Crystal  Space group  System  Theory  Theoretical band gap Eg [eV]
Pb2CdSnS4  P4mm  +1.5% biaxial strain parallel to (001), zero out-of-plane strain  PBE0  1.16
Ta3Cu5  P4/mmm  -  TASK  0.00
C8H4As2  P21/c  at 4 GPa  DSH  1.60
KNa2Bi  Pmmn  -  LDA  0.00